formula; space group; case; experiment; theory; electron affinity χ [eV]
rutile titanium dioxide(110) slab; P42/mnm; 9.7 Å thick layer; TiO2 (rutile, P42/mnm): electron affinity = 3.9 eV (approximate); PBE+U; 5.47